First-principles data

## GaAl4P2Sb3 (Imm2), neutral antisite Ga on the Al sublattice (next to 1 P and 3 Sb), periodic cell with 30 atoms
DFT (r2SCAN) results
mean outward shift of the defect site's first shell of neighbours: -0.007 Å
largest shift of a host atom: 0.013 Å

## NaAsS2 (C2/c), (0 0 1) face, film thickness 8.2 Å
vdW-DF2 results
electron affinity: 4.2 eV

## KCl3 (P-1), (0 0 1) face, film thickness 7.6 Å
evGW0@r2SCAN results
theoretical band gap: 7.5 eV

## Y3GaSi3 (Imm2)
r2SCAN+SOC results
density of states within about 0.2 eV of the Fermi level: 0.377 states/eV per atom

## TiPdIn (P-62m)
SevenNet-l3i5 (machine-learned potential) results
formation energy: -0.4 eV per atom

## RbMgIrCl6 (P312), neutral Kr interstitial, 27-atom cell, from the pure elements
r2SCAN+D3(BJ)-ATM results
formation energy: 0.5 eV

## V4Cr5 (I4/mmm), (1 1 0) face, film thickness 12.2 Å
HSEsol results
theoretical band gap: 0.0 eV

## YPt2Ge (P6_3/mmc)
DFT-PBEsol results
bulk modulus: 152 GPa

## YScAl4 (F-43m), Zr substituting for Sc, 1 in 8
vdW-DF3-opt1 results
density of states within about 0.4 eV of the Fermi level: 0.547 states/eV per atom

## MgCu4Bi (F-43m), Sn dopant on a Bi site, on 1 of 4 sublattice sites
hybrid DFT (HSE06) results
remark: doubtful
substitution energy: -0.6 eV

## Sr4Au2N (I4/mmm)
DFT (r2SCAN) results
density of states within about 0.2 eV of the Fermi level: 0.450 states/eV per atom

## Heusler HfNi2Al (Fm-3m)
DFT-PBEsol results
volume: 14 Å³ per atom

## SrCa2Zn2Si2 (R-3m), (11-20) face, film thickness 4.2 Å
DFT-PBEsol results
work function: 3.1 eV

## CoNiW2P4 (P-3m1), (10-10) face, film thickness 8.6 Å
hybrid DFT (HSE06) results
work function: 5.1 eV

## BaMg2Au (R3m), Pd dopant on an Au site, on 1 of 8 sublattice sites
hybrid DFT (HSE06) results
density of states within about 0.4 eV of the Fermi level: 0.584 states/eV per atom

## A15 Mo3Ir, Ga dopant on an Ir site, on 1 of 8 sublattice sites
AM05 results
density of states within about 0.4 eV of the Fermi level: 1.002 states/eV per atom

## Hg2SeTe (P-4m2), (1 0 0) face, film thickness 20.2 Å
hybrid DFT (HSE06) results
ionization potential: 5.3 eV

## B3 BeSe, Co dopant on a Be site, on 1 of 16 sublattice sites
hybrid DFT (HSE06) results
lattice constant a: 5.176 Å
mean distance from the doped site to its 4 nearest neighbours: 2.391 Å
change in volume per atom: 1.888 %

## LaAuIn5 (P4/mmm)
hybrid DFT (HSE06) results
density of states within about 0.4 eV of the Fermi level: 0.373 states/eV per atom

## Ga3AlSeTe5 (Cm), Sb substituting for Se, 1 in 5
DFT-PBEsol results
net spin moment of the cell: 1 μB
largest spin moment on one atom: 0.288 μB

## YSc2GaN4 (Pm)
DFT (LDA) results
theoretical widest gap near the Fermi level: 1.772 eV
theoretical gap between filled and empty levels: 1.772 eV

## SrTl2O2 (R-3m), Hg dopant on a Tl site, on 1 of 14 sublattice sites
vdW-DF2 results
net spin moment of the cell: 1.001 μB
largest spin moment on one atom: 0.227 μB

## Pb3SnSe2Te2 (Cm), (0 1 0) face, film thickness 6.6 Å
PET-OMat-S (machine-learned potential) results
surface energy: 0.4 J/m²

## NaSrRu2O6 (Pmc2_1), neutral missing Sr atom, 40-site supercell, all Δμ = 0 relative to the elemental phases
hybrid DFT (HSE06) results
remark: doubtful: it includes the strain energy of another functional's geometry
formation energy: 7.6 eV